DFT results

Li2AuIn (F-43m) was studied in phonons alone in PBEsol, at 300 K, where its 300 K mean free path of conduction electrons equals 11.3 nm.